First-principles data

According to HSE06+rVV10 on r2SCAN+rVV10 geometries, one Ga atom on free-standing graphene with a single C vacancy (remark: not checked against measurements; leaving the opening costs more) has a barrier to pass through the sheet from where it lands of 1.30 eV.
According to rev-vdW-DF2 on r2SCAN+rVV10 geometries, one Ir atom on free-standing pristine monolayer 1H-MoS2, at 6% biaxial tension (remark: not checked against measurements; a trap on the path costs more to leave) has a barrier to pass through the sheet from where it lands of 1.09 eV.
At the rev-vdW-DF2 on r2SCAN+rVV10 geometries level, an isolated Mo atom on suspended defect-free single-layer 2H-MoS2, strained 2% biaxially in tension (remark: not checked against measurements; a trap on the path costs more to leave; assumes that the spin changes freely) shows a barrier to pass through the sheet from where it lands of 0.97 eV.
According to rev-vdW-DF2 on r2SCAN+rVV10 geometries, single Ag atom on freestanding 1H-WSe2 monolayer with an Se divacancy formed by removing the top and bottom Se atoms of one column (remark: not checked against measurements) has a barrier to pass through the sheet from where it lands of 3.21 eV.
According to r2SCAN+rVV10, one Bi atom on suspended single-layer 1T-TiS2 with a closest-spaced pair of V_S, one per face (remark: not checked against measurements; the empty opening is metastable; assumes that the spin changes freely) has a barrier to pass through the sheet from where it lands of 1.41 eV.
According to r2SCAN+rVV10, free-standing monolayer 1H-MoS2 with three empty S columns encircling one ring and one adsorbed Cu atom (remark: not checked against measurements; leaving the opening costs more) has a barrier to pass through the sheet from where it lands of 1.27 eV.
At the r2SCAN+rVV10 level, one Al atom on a free-standing GaS monolayer missing one S atom from its upper face (remark: not checked against measurements; a trap on the path costs more to leave; from below, a trap on the path costs more to leave) shows a barrier to pass through the sheet from where it lands (from above) of 1.68 eV and a barrier to pass through the sheet from where it lands (from below) of 1.44 eV.
At the RPBE on r2SCAN+rVV10 geometries level, one tin atom on an unsupported 1T-phase SnS2 monolayer with one sulfur vacancy on the upper side (remark: not checked against measurements) shows a barrier to pass through the sheet from where it lands (from above) of 2.46 eV and a barrier to pass through the sheet from where it lands (from below) of 2.51 eV.